AlGe in P-1, No. 2 by optB86b-vdW => density of states N(E) averaged over approximately E_F ± 0.2 eV 0.045 states/eV per atom
SrZrO3 in P2_1/m, No. 11 by r2SCAN+D3(BJ)-ATM => ε_∞ (isotropic average) 3.104, long-wavelength index of refraction (isotropic average) 1.762
ordered In0.75Ga0.25Se0.75S0.25 in R3m, No. 160 by B3PW91 => computed smallest direct gap 1.519 eV
ReTiB2 in Amm2, No. 38 by r2SCAN+rVV10 => computed bandgap 0.00 eV
V5Mo in C2/m, No. 12 by r2SCAN+rVV10 => density of states N(E) averaged over approximately E_F ± 0.2 eV 1.363 states/eV per atom
Zn4SSe2Te in I-42m, -1% uniaxial strain along [001] by r²SCAN => low-frequency dielectric constant 9.7
ordered Sr0.5Ca0.5I0.75Br1.25 in Cm, No. 8 by rVV10 => orientationally averaged effective hole mass (harmonic average) 0.814 m0, G_Hill 6.56 GPa, isotropic Young's modulus in the Voigt–Reuss–Hill (VRH) scheme 17.16 GPa, maximum phonon frequency at Γ (simulation cell) 204.3 cm^-1, mixing energy relative to SrCaI4 and SrCaBr4 in the P2/m structure 4.830 meV atom⁻¹, ν_VRH 0.308
CrB-type YGe by vdW-DF3-opt1 => volume per atom 22.1 Å³/atom
Y3Ag3ZrTe8 in R-3m, No. 166 by GGA-PBEsol => lowest optical phonon frequency at Γ (imaginary shown as negative) -45.27 cm^-1
BaMgPd2Zn2 in P-3m1, No. 164, +0.5% (11-20) biaxial strain by r²SCAN => computed bandgap 0.00 eV
ZrNiCuIn in F-43m by rSCAN => ΔH_f -0.39 eV/atom
ScZrPd4Ga2 in P-6m2, No. 187 by MACE-MPA-0 (machine-learned potential) => incompressibility 126 GPa